Calculated properties

compound, space group, functional, imaginary part of the dielectric constant due to interband transitions at 0.5 eV, imaginary part of the dielectric constant due to interband transitions at 0.75 eV, imaginary part of the dielectric constant due to interband transitions at 1 eV, imaginary part of the dielectric constant due to interband transitions at 1.25 eV, imaginary part of the dielectric constant due to interband transitions at 1.5 eV, imaginary part of the dielectric constant due to interband transitions at 2 eV
PrRu2Al10, Cmcm, r²SCAN, 42, 38, 31, 28, 26, 34